First-principles data

Ta2PtS7 in C2/m; r2SCAN+rVV10; resistivity times mean free path along worst axis: 788 ×10⁻¹⁶ Ω m²
Nb$_{5}$Te$_{8}$ in C2/m; r2SCAN+rVV10; resistivity times mean free path along worst axis: 97.4 ×10⁻¹⁶ Ω m²; spin polarisation of current: 1 %
MgIr$_{2}$Al in P4/mmm; DFT (r2SCAN); resistivity times mean free path along worst axis: 12.2 ×10⁻¹⁶ Ω m²
FrHg$_{3}$F$_{9}$ in P6/mmm; DFT (r2SCAN); resistivity times mean free path along worst axis: 34.5 ×10⁻¹⁶ Ω m²
Ba2Au3Ga6 in P-62m; DFT (r2SCAN); resistivity times mean free path along worst axis: 31.3 ×10⁻¹⁶ Ω m²
La2IrS5 in Pbam; DFT (r2SCAN); resistivity times mean free path along worst axis: 67.7 ×10⁻¹⁶ Ω m²; spin polarisation of current: -30 %
Hf2NbFe8Al in R3m; DFT (r2SCAN); resistivity times mean free path along worst axis: 17.0 ×10⁻¹⁶ Ω m²; spin polarisation of current: 9 %
BaCaCuS$_{3}$ in C2/m; DFT (r2SCAN); resistivity times mean free path along worst axis: 658 ×10⁻¹⁶ Ω m²
HfSiAs in P4/nmm; DFT (r2SCAN); resistivity times mean free path along worst axis: 49.0 ×10⁻¹⁶ Ω m²
Ti$_{2}$MoGe in P4/mmm; DFT (r2SCAN); resistivity times mean free path along worst axis: 17.8 ×10⁻¹⁶ Ω m²
HfPt$_{9}$Ga$_{2}$ in P4/mmm; DFT (r2SCAN); resistivity times mean free path along worst axis: 16.7 ×10⁻¹⁶ Ω m²
Ca$_{2}$Zn$_{2}$Ge in C2/m; DFT (r2SCAN); resistivity times mean free path along worst axis: 64.6 ×10⁻¹⁶ Ω m²
Mg$_{4}$AgAu$_{15}$ in P4/mmm; DFT (r2SCAN); resistivity times mean free path along worst axis: 11.0 ×10⁻¹⁶ Ω m²
CoNi2Pt8 in C2/m; DFT (r2SCAN); resistivity times mean free path along worst axis: 15.3 ×10⁻¹⁶ Ω m²; spin polarisation of current: -3 %
SnAsSe3 in P63mc; r2SCAN+rVV10; resistivity times mean free path along worst axis: 28.5 ×10⁻¹⁶ Ω m²
Zr$_{3}$NbSn$_{2}$C$_{2}$ in P3m1; DFT (r2SCAN); resistivity times mean free path along worst axis: 29.2 ×10⁻¹⁶ Ω m²